First-principles data

Q: What does the study of adsorption in HSE06 (starting from r2SCAN+rVV10's structures) give for a (001)-oriented CuGa5Te8 surface [P-42m]?
A: The ΔE_ads(CO) at the HSE06 level is -0.51 eV.